Simulation summary

## pristine Cu(100) after an uptake of 7.9 Cl atoms nm⁻², recoil ejection of CuCl from the surface, CuCl with its shared ligands kicked outward normal to the surface, its Cu bonded to 8 surface Cu and 1 surface Cl atoms, its Cl atoms making 3 bonds to surface Cu, Cu 1.66 Å under the uppermost atom, 1.01 nm², 0 K, one run at 6.533 eV recoil
r²SCAN molecular dynamics results
potential energy change at 15.45 fs: 0.72 eV
potential energy change at 31.66 fs: 1.46 eV
potential energy change at 48.14 fs: 1.66 eV
potential energy change at 68.43 fs: 2.58 eV
potential energy change at 85.9 fs: 2.74 eV
potential energy change at 107.22 fs: 3.25 eV

## clean InAs(110) surface, recoil ejection of In from the surface, T = 0 K, cell area A = 1.57 nm², E_recoil = 6.49 eV, outward and ⊥ surface, In bound to 3 substrate As atoms, height −0.72 Å relative to the topmost atom, single trajectory
r²SCAN molecular dynamics results
potential energy change at 139.29 fs: 3.81 eV
potential energy change at 162.51 fs: 4.25 eV
potential energy change at 193.27 fs: 4.69 eV
potential energy change at 227.64 fs: 4.91 eV

## fluorinated anatase TiO2(101), with 5.2 terminal F and 5.2 bridging F per nm², recoil ejection of O from the surface, kick along the outward normal to the O atom, which has 3 O-Ti bonds to the surface and lies 1.99 Å below the highest atom, 1.16 nm² cell at 0 K, one trajectory after a recoil of 11.64 eV
r²SCAN molecular dynamics results
potential energy change at 61.01 fs: 10.06 eV
potential energy change at 88.01 fs: 10.13 eV

## bare buckled-dimer Ge(100)-p(2×2) + F (9.4 nm⁻²), recoil ejection of GeF from the surface, GeF launched outward along the surface normal as a whole with 5.927 eV, one trajectory, 2 Ge-Ge and 2 Ge-F bonds to the substrate, Ge 1.73 Å under the highest atom, 1.28 nm² surface cell, 0 K
r²SCAN molecular dynamics results
potential energy change at 150.38 fs: 3.97 eV
potential energy change at 179.8 fs: 4.18 eV
potential energy change at 212.49 fs: 4.39 eV

## reconstructed amorphous Al2O3 with F, one impact of a neutral 25 eV H atom, 0° off-normal, 0 K slab, initial line of flight 1.32 Å from F (0.7 Å above z = 0) and 1.45 Å from Al (0.5 Å below), depth z positive into the slab from the outermost host atom
r²SCAN molecular dynamics results
remark: one trajectory, not a mean; a learned potential made the glass
potential energy change at 61.4 fs: 1.55 eV

## m-HfO2(-111) bearing 2.3 nm⁻² terminal and 2.3 nm⁻² bridging OH, then with F substituted for OH at 3.1 nm⁻², recoil ejection of HfF from the surface, single trajectory, 22.6 eV kick to the whole HfF group along the outward normal (5 Hf-O and 1 Hf-F surface bonds, Hf 1.85 Å below the topmost atom), 1.31 nm² surface cell at 0 K
r²SCAN molecular dynamics results
remark: may be off, as the trajectory didn't conserve energy well
potential energy change at 113.8 fs: 12.83 eV
potential energy change at 148.3 fs: 14.59 eV
potential energy change at 179.8 fs: 14.71 eV
potential energy change at 214.3 fs: 15.79 eV
potential energy change at 256.3 fs: 16.52 eV

## free monolayer of h-BN, one impact of a neutral 15 eV Ar atom, incident along the normal, aimed at a point 0.1 Å from the middle of the widest gap between the top atoms, on a line that passes 1.35 Å from N at the top and 1.38 Å from B at the top, slab at 0 K, depths below the host's highest atom, negative above it
r²SCAN molecular dynamics results
remark: one trajectory, not a mean
potential energy change at 129.5 fs: 6.35 eV